Formula	Space group	Case	Functional	Result
Al2NSiZr5	C2/m	spin-orbit: if heavy	DFT-r2SCAN	resistivity at 300 K of a square wire 8 nm wide in r2SCAN, with any correction for spin-orbit coupling 110.0 μΩ cm
ordered ScSe0.5S0.5	R-3m	spin-orbit: if heavy	DFT-r2SCAN	resistivity at 300 K of a square wire 8 nm wide in r2SCAN, with any correction for spin-orbit coupling 52.0 μΩ cm
Ca2Cu2SSi2Y	P21/m	-	DFT-r2SCAN	resistivity at 300 K of a square wire 8 nm wide in r2SCAN, with any correction for spin-orbit coupling 44.4 μΩ cm; Drude lifetime of the electrons at 300 K in r2SCAN, with any correction for spin-orbit coupling 9.7 fs; phonon-limited resistivity at 77 K by Ziman's formula in r2SCAN, with any correction for spin-orbit coupling 6.78 μΩ cm; plasma energy in r2SCAN, with any correction for spin-orbit coupling 3.22 eV; rise of the phonon-limited resistivity with temperature at 300 K in r2SCAN, with any correction for spin-orbit coupling 0.375 % per K; ratio of the highest to the lowest resistivity by direction 25.40
ordered ScCd0.5Zn0.5	Fm-3m	spin-orbit: if heavy	DFT-r2SCAN	resistivity at 300 K of a square wire 8 nm wide in r2SCAN, with any correction for spin-orbit coupling 29.9 μΩ cm
ordered Li2ZnGa0.5Al0.5	P-4m2	spin-orbit: if heavy	DFT-r2SCAN	resistivity at 300 K of a square wire 8 nm wide in r2SCAN, with any correction for spin-orbit coupling 19.9 μΩ cm
As3Se2	R-3m	-	DFT-r2SCAN	resistivity at 300 K of a square wire 8 nm wide in r2SCAN, with any correction for spin-orbit coupling 80.7 μΩ cm; Drude lifetime of the electrons at 300 K in r2SCAN, with any correction for spin-orbit coupling 7.5 fs; phonon-limited resistivity at 77 K by Ziman's formula in r2SCAN, with any correction for spin-orbit coupling 13.70 μΩ cm; plasma energy in r2SCAN, with any correction for spin-orbit coupling 3.09 eV; rise of the phonon-limited resistivity with temperature at 300 K in r2SCAN, with any correction for spin-orbit coupling 0.347 % per K; ratio of the highest to the lowest resistivity by direction in r2SCAN, with any correction for spin-orbit coupling 1.96
C4Cr3Tc2	R3m	spin-orbit: if heavy	DFT-r2SCAN	resistivity at 300 K of a square wire 8 nm wide in r2SCAN, with any correction for spin-orbit coupling 32.6 μΩ cm
N3Sc2Zr	P-3m1	spin-orbit: if heavy	DFT-r2SCAN	resistivity at 300 K of a square wire 8 nm wide in r2SCAN, with any correction for spin-orbit coupling 31.3 μΩ cm